## Rb2MoOCl5 in I4mm, on the lattice of K2MoOCl5
r2SCAN results
remark: doubtful
m_e*: 1.92 mₑ

## Bi4O12Zr3 in I4/mmm
rev-vdW-DF2 results
m_e*: 0.35 mₑ